formula	case	functional	remark	In 3d XPS binding energy shift vs. the mean over In atoms in the defect-free film [eV]
amorphous indium-zinc oxide (5:1 In:Zn)	In atom (with a share of the trapped electrons; neighbours O at 2.09, 2.14, 2.16 and 2.33 Å; nearest metal In at 2.95 Å; 2.38 Å from the defect) at an O vacancy holding one H (charge -1; as H on metal; the missing O was bonded to 3 In; nearest metals In at 1.8 Å, In at 2.1 Å, In at 2.4 Å, In at 3.4 Å and In at 3.6 Å)	LAK ΔSCF on r²SCAN geometries	not checked against measurements; a learned potential made the glass; it may ionize in a larger cell; metals trap two of the electrons, and in HSE06 such forms are almost never as stable as charge +1; without the cell's charged background, about 0.2 eV higher per unit of positive charge	-0.09
amorphous In2O3	In atom (with a share of the trapped electrons; neighbours O at 2.11, 2.23, 2.23, 2.28 and 2.42 Å; nearest metal In at 3.22 Å; 1.95 Å from the defect) at an O vacancy (charge 0; the missing O was bonded to 4 In; nearest metals In at 1.8 Å, In at 1.9 Å, In at 2.2 Å, In at 2.9 Å and In at 3.5 Å)	LAK ΔSCF on r²SCAN geometries	not checked against measurements; a learned potential made the glass; it may ionize in a larger cell	-0.51